Calculated properties

According to r2SCAN, tetragonal AgZrSc4 (space group P4/mmm) ((001) in-plane biaxial strain of +1.6%) has a DOS near EF (about ±0.2 eV) of 1.381 states/eV per atom, a total energy per atom referenced to zero strain of 2.625 meV per atom and an avg. in-plane stress (+ = tension) of 1.152 GPa.

According to WC, cubic niobium monoxide (NbO) (space group Pm-3m) (shear strain of +6.75% between the [001] and [110] directions) has a DOS near EF (about ±0.2 eV) of 0.407 states/eV per atom, a total energy per atom referenced to zero strain of 19.94 meV per atom and a shear stress of 7.559 GPa.

At the HISS level, orthorhombic SnAg3 ((100) in-plane biaxial strain of +1%) shows a DOS near EF (about ±0.2 eV) of 0.222 states/eV per atom.

According to LDA, tetragonal AlSnFe (space group I4mm) (at the lattice parameters of FeGaAl) has a DOS near EF (about ±0.2 eV) of 0.556 states/eV per atom, an avg. Fermi velocity vF of 2.624 10⁵ m/s, a spin polarization near the Fermi level of -47.12 % and a largest on-site spin moment of 0.517 μ_B.